First-principles data

r2SCAN gives Zr4BN2 (Cmcm, No. 63) a density of 6.72 g/cm³, an energy above competing phases of 56 meV/atom, a cohesive energy of 6.85 eV/atom and a states at Fermi level of 0.31 per eV per atom.
PBEsol predicts that LaNiRu (Imma, No. 74) has a bulk modulus of 138 GPa.
r2SCAN gives CdZnO2 (P3m1) a formation energy of -1.35 eV per atom.
HSE06 gives a neutral S vacancy in AlSi2S (P-3m1) (S-rich) a formation energy of 4.27 eV.